- Cr2As in P4/nmm, (001) surface, 12.4 Å film: LDA work function φ 4.3 eV
- trigonal Ta₂Pt₂Se₅Te₃ in P3m1, No. 156, P_Se (site 5 of 5), substitution level 1/20: rev-vdW-DF2 density of states within about 0.4 eV of the Fermi energy 0.416 states/eV per atom
- BaPdSiGe2 in I4mm, Sn substituting for Ge, 1 in 10: PBEsol density of states within about 0.4 eV of the Fermi energy 0.343 states/eV per atom
- trigonal PtNiAl₃ in P3m1, No. 156: HSE06 density of states within about 0.4 eV of the Fermi energy 0.177 states/eV per atom
- monoclinic Y₄Ni₂Si₃Ge in Cm, No. 8: HSE06 (remark: doubtful: it includes the strain energy of another functional's geometry) ΔH_f -0.9 eV/atom
- orthorhombic TaNb₂WP₄ in Pmm2, No. 25, Ti_Nb (site 2 of 2), substitution level 1/8: HSE06 density of states within about 0.4 eV of the Fermi energy 0.262 states/eV per atom
- Fe2AsPSe2 in P21: HSE06 calculated band-gap energy 1.2 eV
- Y4SiSe3 in I4/mmm, (100) surface, 8.6 Å film: r2SCAN average nearest-neighbor distance ⟨d_NN⟩ 2.811 Å, slab thickness d between the centres of the outermost atoms 6.109 Å, shortest nearest-neighbor distance 2.700 Å
- trigonal Ca₂MgIn₆ in P3̄m1, No. 164, (101̄0) slab, 11.1 Å thick film: PBEsol γ_surf 0.6 J/m^2
- trigonal CsRbCd₂P₂ in P3̄m1, No. 164, C_P, substitution level 1/8: MS1 (remark: doubtful) total magnetization of the cell 0.440 μB, largest local magnetic moment (spin contribution) 0.184 μB
- Tl2Cu2HfSe4 in C2/m: PET-OMAD-S (machine-learned potential) arithmetic mean of the Voigt and Reuss shear moduli 21.07 GPa, Young's modulus (Voigt–Reuss–Hill average) 54.58 GPa, polycrystalline Poisson's ratio ν (Hill average) 0.295, polycrystalline longitudinal sound velocity 2.912 km s⁻¹, S-wave velocity of the polycrystalline material 1.570 km s⁻¹, θ_D^el 185.5 K
- triclinic In₄Sn₃O₁₂ in P1, No. 1: r2SCAN+rVV10 strong optical absorption onset E_onset at 10 μm⁻¹ 3.563 eV, reflectivity R(λ = 589 nm) 14.04 %, optical constant n at 589 nm 2.197, optical extinction coefficient at a wavelength of 589 nm 0.060, optical constant n at 193 nm 2.166, optical extinction coefficient at a wavelength of 193 nm 0.590
- monoclinic Sn₂Ge₃Se₄Te in Cm, No. 8: PET-MAD-S 1.6 (machine-learned potential) ΔH_f -0.2 eV/atom
- L12 Pt₃Ag in Pm3̄m, No. 221, Li_Pt, 4.17% Li-doped: PBEsol density of states within about 0.4 eV of the Fermi energy 0.879 states/eV per atom
- AlB2-type magnesium diboride in P6/mmm, No. 191, Nb_Mg, 25% Nb-doped: optPBE-vdW density of states within about 0.4 eV of the Fermi energy 0.289 states/eV per atom
- hexagonal yttrium indate (YInO₃) in P6₃cm, No. 185, W_Y (site 2 of 2), substitution level 1/6: r2SCAN (remark: doubtful) total magnetization of the cell 2.861 μB, largest local magnetic moment (spin contribution) 1.683 μB
- monoclinic Rb₅Cl₄I in C2/m, No. 12: LAK calculated lowest direct bandgap 4.165 eV
- NaCl-type gallium mononitride, Ag_Ga, substitution level 1/16: PBEsol+SOC (remark: doubtful: the moment doesn't fit the electron count, so bands are partly filled on this k-mesh) total magnetization of the cell 1.362 μB, largest local magnetic moment (spin contribution) 0.317 μB, maximum absolute m_orb over all atomic sites 0.038 μB
- rhombohedral CoCu₅Sn₆ in R3̄, No. 148: HSE06 (remark: doubtful: it includes the strain energy of another functional's geometry) ΔH_f 0.0 eV/atom
- trigonal Th₂N₂Se in P3̄m1, No. 164, S_Se, substitution level 1/6: r2SCAN cell parameter a 4.037 Å, cell length c 7.155 Å, ⟨d_NN⟩ (dopant site, 12-fold coordination) 3.326 Å, relative change in volume per atom -0.707 %
- hexagonal AuCu₃ in P6₃/mmc, No. 194, neutral Va_Cu, 24-atom host supercell: PBEsol density of states within about 0.4 eV of the Fermi energy 0.315 states/eV per atom
- tetragonal ScZr₃Sn₂ in P4̄m2, No. 115, neutral Va_Zr (8-fold site), 24-atom host supercell: r2SCAN+SOC density of states within about 0.4 eV of the Fermi energy 0.830 states/eV per atom
- monoclinic In₂Al₅GaB₂P₁₀ in Cm, No. 8: PBEsol ΔH_f -0.2 eV/atom
- HgSe in Pnma, neutral Hg interstitial, 32-atom cell, Hg-rich: HSE06+D3(BJ) (remark: doubtful: it includes the strain energy of another functional's geometry) formation energy E_f 1.2 eV
- tetragonal HfTaC₂ in P4/nmm, No. 129, (100) slab, 9.6 Å thick film: r2SCAN+SOC (remark: doubtful: it includes the strain energy of another functional's geometry) γ_surf 3.6 J/m^2
- Ni₅SiSe₂, neutral Va_Se in a sheet, relative to the pure elements, supercell of 32 atoms: PET-OMat-S (machine-learned potential) formation energy E_f 2.1 eV
- Pt2Pd in I4/mmm, (110) surface, 3.9 Å film: SevenNet-0 (machine-learned potential) γ_surf 1.6 J/m^2
- NbSe2IBr in P-1, sheet, 2 layers: HSE12s effective mass of electrons 1.02 m₀
- monoclinic BeZnS₂ in Cm, No. 8: LDA direction-averaged hole mass m_h (harmonic mean) 0.457 m₀
- Ga7AlP8 in Pm, neutral Ga vacancy (site 1 of 5), 32-atom cell, from the pure elements: PBEsol (remark: doubtful) formation energy E_f 4.4 eV
- monoclinic zirconium trisulphide (ZrS₃) in P2₁/m, No. 11, Fe_S (site 1 of 3), 8.33% Fe-doped: PBEsol+DMFT highest long-lived on-site d-electron moment in the paramagnetic (PM) phase 2.295 μB, largest instantaneous d-shell magnetic moment 2.570 μB
- MnCu3O4 in Fmmm: WC (remark: doubtful: it includes the strain energy of another functional's geometry) mixing enthalpy with respect to P42/mmc CuO and P42/mmc MnO -69.48 meV atom⁻¹